First-principles data

AlCoAgTi (space group Pmmm) was studied in LDA (remark: doubtful: it includes the strain energy of another functional's geometry), where its energy of formation equals -0.17 eV/atom.
Within LDA, zirconium carbosulfide MAX phase (remark: doubtful: it includes the strain energy of another functional's geometry) is found to have an energy of formation of -1.54 eV/atom.
Within PBEsol, LN-type zinc metatitanate is found to have an energy of formation of -2.46 eV/atom. In the lab, ZnTiO3 (R-3) shows a formation enthalpy of -309.1 kcal/mol (298 K).
rock-salt vanadium nitride was studied in PBEsol, where its energy of formation equals -1.12 eV/atom. As measured, it has a formation enthalpy of -217.2 kJ/mol (298 K).
Within MACE-MPA-0 (machine-learned potential), In5AlPAs5 (space group Pm) is found to have an energy of formation of -0.27 eV/atom.
Sc2CO (space group P-6m2) was studied in PBEsol, where its energy of formation equals -1.82 eV/atom.
Within PBEsol, WRuO5 (space group P4/nmm) is found to have an energy of formation of -1.44 eV/atom.
SiC3 (space group P-4m2) was studied in rev-vdW-DF2, where its energy of formation equals 0.40 eV/atom.